Task: estimate the HSEsol result for a (110)-oriented surface of Ti-In compound Ti$_{2}$In$_{3}$ (P4/m, tetragonal) (9.5 Å slab).
Answer: electronic density of states near the Fermi level (within about 0.2 eV) 0.622 states/eV per atom

Task: estimate the DFT-PBEsol result for the Zr-Ag-In compound ZrAg$_{2}$In (Fm$\bar{3}$m, cubic).
Answer: electronic density of states near the Fermi level (within about 0.2 eV) 0.372 states/eV per atom, average v$_{F}$ 6.436 10⁵ m/s, G$_{H}$ 30.80 GPa, Young's modulus E in the Hill approximation 85.12 GPa, elastic stiffness c11 130.5 GPa and elastic stiffness c12 114.8 GPa

Q: What does r2SCAN+D3(BJ) give for the Po(311) surface (Pm$\bar{3}$m, cubic) (7.0 Å slab)?
A: The electronic density of states near the Fermi level (within about 0.2 eV) is 0.641 states/eV per atom.

Task: estimate the HSEsol result for a thin (100)-oriented layer of Ba-Pt-Zn compound BaPt$_{2}$Zn$_{4}$ (thickness t ≈ 8 Å (ordered-cell indices)).
Answer: electronic density of states near the Fermi level (within about 0.2 eV) 0.318 states/eV per atom

Task: estimate the DFT-HSE06 result for the La$_{3}$B$_{2}$N$_{4}$(100) surface (Immm, orthorhombic) (3.6 Å slab).
Answer: electronic density of states near the Fermi level (within about 0.2 eV) 0.381 states/eV per atom

Q: What does r2SCAN+rVV10 give for a (001)-oriented surface of Pt-Ni compound Pt$_{2}$Ni (I4$_{1}$/amd, tetragonal) (22.8 Å slab)?
A: The electronic density of states near the Fermi level (within about 0.2 eV) is 1.111 states/eV per atom, the DOS spin polarization near E$_{F}$ is -55.55 % and the max. atomic spin moment m$_{s}$ is 1.045 μ_B.

Q: What does DFT-r2SCAN give for a (100)-oriented surface of Sc-Pd-Au compound ScPd$_{4}$Au$_{3}$ (I4/mmm, tetragonal) (4.1 Å slab) (remark: doubtful)?
A: The electronic density of states near the Fermi level (within about 0.2 eV) is 0.323 states/eV per atom.

Q: What does HSE03 give for a thin (010)-oriented layer of Sc$_{3}$Sb$_{2}$Te (~12 Å slab cut parallel to {110} of the cubic parent structure, with Nb occupying the outermost Sb sites)?
A: The electronic density of states near the Fermi level (within about 0.2 eV) is 0.956 states/eV per atom.